Computed values

a-SiO₂ (4.1 OH/nm²), MoCl5 adsorbed on a full inhibitor layer of pivalic acid (bound by tBuCOOH + OH* → C5H9O2* + H2O; 2.8 per nm²), surface cell area 1.45 nm² by transition-state theory on HSE06-D3(BJ)//r2SCAN+rVV10 (remark: not checked against measurements; one patch of a glass that a learned potential made; the slab has a lower form; with estimated vibrations) → Arrhenius activation energy for molecular desorption (400 °C) 0.91 eV, log10 of the rate coefficient for molecular desorption in s⁻¹ at 250 °C 8.8, log10 of the rate coefficient for molecular desorption in s⁻¹ at 400 °C 10.8, log10 of the rate coefficient for molecular desorption in s⁻¹ at 550 °C 12.0
a-Si₃N₄ with an areal density of 4.3 per nm² for NH₂ and 4.3 per nm² for NH, MoCl5 adsorbed on a full inhibitor layer of 1,2-ethanedithiol (bound by ethanedithiol + NH2* → C2H5S2* + NH3; 3.4 per nm²), surface cell area 1.16 nm² by transition-state theory on HSE06-D3(BJ)//r2SCAN+rVV10 (remark: not checked against measurements; one patch of a glass that a learned potential made; the reference layer relaxed to a lower form; the slab has a lower form; with estimated vibrations) → Arrhenius activation energy for molecular desorption (400 °C) 1.14 eV, log10 of the rate coefficient for molecular desorption in s⁻¹ at 250 °C 6.7, log10 of the rate coefficient for molecular desorption in s⁻¹ at 400 °C 9.2, log10 of the rate coefficient for molecular desorption in s⁻¹ at 550 °C 10.7